Simulation summary

Sr5Hf4O13 (Ruddlesden-Popper), stress-free, space group Cmc21, the ideal Ruddlesden-Popper cell's axes a ≤ b; r2SCAN+rVV10 (remark: not checked against measurements); ⟨B–X–B⟩ angle (B = octahedral cation, X = bridging anion): 158.5 deg
perovskite-phase CaTiO3 with Bi occupying 1 of the Ca sites and Sc occupying 1 of the Ti sites in 8 formula units, one quasi-random cell, stress-free, space group P1, pseudocubic axes a ≤ b ≤ c; PBEsol (remark: not checked against measurements; the perovskite cell's tilts and polarity may come from its cation order); ⟨B–X–B⟩ angle (B = octahedral cation, X = bridging anion): 152.5 deg; max(abs(α − 90°), abs(β − 90°), abs(γ − 90°)): 1.3 deg